DFT results

## AlIn$_{2}$Ga$_{3}$P$_{6}$ (Cm)
r²SCAN+D3(BJ) results
remark: doubtful: it includes the strain energy of another functional's geometry
ΔE$_{mix}$ vs. Cm InGaP$_{2}$ and Cm AlGaP$_{2}$: 1.129 meV/atom

## GeSi2N4 (P21/m), (010) surface, 4.4 Å film
PBE0@PBE results
computed minimum direct energy gap: 2.728 eV